First-principles data

orthorhombic NaCaPaS4 (#74) | r²SCAN+rVV10 shifted to the HSE06 gap | refractive index n along [100] at λ = 589 nm 2.15 | refractive index along the b axis at 589 nm 2.38 | c-axis refractive index at 589 nm 2.37
HfZrGe4 (Amm2) | DFT (r2SCAN) | free-carrier plasma energy without interband screening 3.66 eV | lowest bare plasma energy over all polarisations 2.26 eV | lowest plasmon frequency 18.14 eV | solar absorptance of an opaque sample 42 % | daylight transmittance of a 10 nm film 17 % | energy width ΔE of the hyperbolic window 0.00 eV
tetragonal Zr5Mn4Zn (#123) | DFT (r2SCAN) | DOS at EF 0.63 per eV per atom
monoclinic Hf2Zn2Ga (#12) | DFT (r2SCAN) | DOS at EF 0.36 per eV per atom
monoclinic LiGeVTe3 (#11) | r²SCAN+rVV10 | V-projected spin moment magnitude from a calculation with spin-orbit coupling 2.10 μB
YSc2MgPd4 (R-3m) | DFT (r2SCAN) | calculated bandgap energy 0.0 eV
cubic Ba2IrPtZn6 (#225) | DFT (r2SCAN) | color coordinate L* 66 | redness (a*) 2 | b* (CIELAB color) -8 | metric chroma C*ab 8
monoclinic Y3Cu4Al7 (#12) | DFT (r2SCAN) | formation energy from the elements -0.4 eV/atom
trigonal LiGaZrCl6 (#163) | r²SCAN+rVV10 | modulus of the gallium nuclear quadrupole coupling e²Qq/h 1.10 MHz | highest zero-field quadrupole resonance frequency of the Ga nuclei 0.549 MHz | Zr-site Vzz -0.125 ×10²¹ V/m² | EFG asymmetry parameter η at the Zr site 0.00 | modulus of the zirconium nuclear quadrupole coupling e²Qq/h 0.531 MHz | highest zero-field quadrupole resonance frequency of the Zr nuclei 0.159 MHz
VWMo3 (Cmcm) | DFT (r2SCAN) | mean Bader atomic volume of vanadium 10.9 Å^3 | mean Bader atomic volume of tungsten 16.7 Å^3 | mean Bader atomic volume of molybdenum 16.1 Å^3
tetragonal Y2IrPd (#123) | DFT (r2SCAN) | imaginary part of the interband dielectric function at 0.5 eV 35 | imaginary part of the interband dielectric function at 0.75 eV 39 | imaginary part of the interband dielectric function at 1 eV 34 | imaginary part of the interband dielectric function at 1.25 eV 22 | imaginary part of the interband dielectric function at 1.5 eV 14 | imaginary part of the interband dielectric function at 2 eV 8.4
tetragonal La2AlSn8 (#123) | DFT (r2SCAN) | real part of the relative permittivity at 633 nm -19 | imaginary part of the dielectric function at 633 nm 21